First-principles data

compound	system	functional	remark	result
amorphous In-Ga-Zn oxide (In:Ga:Zn = 3:2:1)	O atom (bonded to 2 In and 2 Ga; 2.66 Å from the defect) at interstitial H (charge -1; as H on metal; nearest metals Ga at 1.8 Å, In at 2.0 Å, Zn at 2.4 Å, In at 2.5 Å and Ga at 2.8 Å)	HSE06 on r²SCAN geometries	such values missed their lab check; a learned potential made the glass; usually not the lowest form at this charge; includes a lasting rearrangement of the glass; the sign means little, as η is near 1	¹⁷O quadrupole coupling constant (C_Q) -2.45 MHz
amorphous indium gallium zinc oxide with an atomic ratio of In:Ga:Zn = 2:1:1	O atom (bonded to 2 In and 1 Zn at 1.97 to 2.12 Å), quenched structure 1, no defects	r2SCAN	such values missed their lab check; a learned potential made the glass	¹⁷O quadrupole coupling constant (C_Q) 5.93 MHz; quadrupole asymmetry parameter η 0.15